Simulation summary

Q: What does HSE06 on r2SCAN+rVV10 geometries give for Pb/F co-substituted rutile TiO$_2$ (1 Ti-site Pb and 2 O-site F per 8 f.u.) (lowest-energy configuration found, zero stress, space group Imm2) (remark: not checked against measurements)?
A: The computed bandgap energy is 3.1 eV.

Task: estimate the HSE06 on r2SCAN+rVV10 geometries result for HfO$_2$:Sc (6.25 cat%) in the monoclinic P21/c phase with compensating V_O on 1.56% of sites (Hf$_{30}$Sc$_2$O$_{63}$ SQS supercell, one configuration, matched to the polar phase's (001) plane at 0% biaxial strain, own lowest-energy orientation) (remark: not checked against measurements).
Answer: computed bandgap energy (counting any defect levels) 5.3 eV

Task: estimate the HSE06 on r2SCAN+rVV10 geometries result for tetragonal (P42/nmc) Hf0.5Zr0.5O2 with Ge on 6.25% of the cation sites (clamped to the polar phase's (111) plane at 0% biaxial strain, in its own lowest orientation, one quasi-random Hf15Zr15Ge2O64 cell) (remark: not checked against measurements).
Answer: computed bandgap energy (counting any defect levels) 6.0 eV

Q: What does HSE06 on r2SCAN+rVV10 geometries give for wurtzite AlN with 33.3% Sc on the cation sublattice ((0001) thin film under -3% biaxial strain, one quasirandom Al$_{32}$Sc$_{16}$N$_{48}$ supercell) (remark: this method missed its lab check)?
A: The computed bandgap energy (counting any defect levels) is 4.9 eV.

Q: What does DFT-PBEsol give for Hf$_{0.5}$Zr$_{0.5}$O$_2$:Ga (12.5 cat%) in the monoclinic P21/c phase with compensating V_O on 3.12% of sites (Hf$_{14}$Zr$_{14}$Ga$_4$O$_{62}$ SQS supercell, one configuration, matched to the polar phase's (001) plane at +2% biaxial strain, own lowest-energy orientation) (remark: not checked against measurements)?
A: The computed bandgap energy (counting any defect levels) is 3.7 eV.

Q: What does r2SCAN+rVV10 give for polar orthorhombic ZrO$_2$ (space group 29) with cation-site Gd at 12.5% and compensating O vacancies on 3.12% of the O sublattice ((111) thin film under +2% biaxial strain, one quasirandom Zr$_{28}$Gd$_4$O$_{62}$ supercell) (remark: not checked against measurements; the polar phase is strongly distorted; a more distorted form of the stress-free polar phase is lower; 4f levels left out)?
A: The computed bandgap energy (counting any defect levels) is 4.0 eV.

Task: estimate the HSE06 on r2SCAN+rVV10 geometries result for wurtzite-structure Al$_{0.67}$Sc$_{0.33}$N containing 4.17 at.% zinc and 4.17 at.% titanium relative to total cations (σ = 0, single SQS configuration, Al$_{28}$Sc$_{16}$Ti$_2$Zn$_2$N$_{48}$) (remark: this method missed its lab check).
Answer: computed bandgap energy (counting any defect levels) 3.6 eV

Task: estimate the HSE06 on r2SCAN+rVV10 geometries result for polar orthorhombic ZrO$_2$ (space group 29) with cation-site Sc at 6.25% and compensating O vacancies on 1.56% of the O sublattice ((001) layer under equibiaxial strain of 0%, one Zr$_{30}$Sc$_2$O$_{63}$ special quasi-random cell, domain-wall-free switching with interchange of spacer and polar sublayers).
Answer: computed bandgap energy (at the transition state) 5.4 eV

Q: What does HSE06 on r2SCAN+rVV10 geometries give for ZrO$_2$ in space group Pca2₁ (No. 29) ((111) film, biaxial in-plane strain of -2%) (remark: not checked against measurements)?
A: The computed bandgap energy is 5.6 eV.

Task: estimate the DFT (LDA) result for planar-constrained hexagonal h-AlN with 25% of the cations replaced by Zn and 25% by Ti (σ = 0, single SQS configuration, Al$_{24}$Zn$_{12}$Ti$_{12}$N$_{48}$) (remark: the same calculation in HSE06 missed its lab check).
Answer: computed bandgap energy (counting any defect levels) 0.3 eV

Task: estimate the DFT-PBEsol result for In-doped wurtzite AlN with In on 25% of cation sites, confined to alternate (0001) planes (Al$_{36}$In$_{12}$N$_{48}$ supercell, zero stress) (remark: the same calculation in HSE06 missed its lab check).
Answer: computed bandgap energy (counting any defect levels) 2.0 eV

Q: What does HSE06 on r2SCAN+rVV10 geometries give for monoclinic (P21/c) HfO2 with Pb on 3.12% of the cation sites and compensating vacancies on 1.56% of the O sites (stress-free, one quasi-random Hf31PbO63 cell) (remark: not checked against measurements)?
A: The computed bandgap energy (counting any defect levels) is 4.1 eV.